crystal & case & theory & remark & result \\
\hline
polar orthorhombic (Pca21) Hf0.5Zr0.5O2 with Sr on 3.12% of the cation sites and compensating vacancies on 1.56% of the O sites & (001) film at -3% biaxial strain, one quasi-random Zr16Hf15SrO63 cell, lowest unconstrained path found for polarization reversal in 32 formula units & r²SCAN+rVV10 & - & volume per cation at the transition state 32.53 Å^3; calculated VBM–CBM gap (at the transition state) 4.2 eV \\
heavily tellurium-doped BAs (F-43m, 2.3×10²¹ dopant atoms/cm³ on 6.25% of the arsenic sites) & periodic neutral impurities, r2SCAN lattice of the undoped host, spin-orbit coupling neglected & HSE06 on r²SCAN geometries & this method missed its lab check & calculated E_g(doped) − E_g(undoped), taken between host-like band edges -0.113 eV \\